Q: What does AM05 give for TaVCu6Zn4 in I4/mmm (remark: doubtful: it includes the strain energy of another functional's geometry)?
A: The ΔE_mix vs. P4/mmm TaCu₃Zn₂ and P4/mmm VCu₃Zn₂ is -1.473 meV per atom.